Computed values

Crystal & Space group & Method & Lowest optical phonon at the zone centre (negative if imaginary) [cm⁻¹] & Mean lattice thermal conductivity at 300 K [W/(m K)] & Lattice thermal conductivity across the c axis at 300 K [W/(m K)] & Mean lattice thermal conductivity at 300 K with a single isotope of each element [W/(m K)] \\
\hline
SnSiS4 & I-4 & r²SCAN & 95.31 & 5.330 & 4.584 & 5.437 \\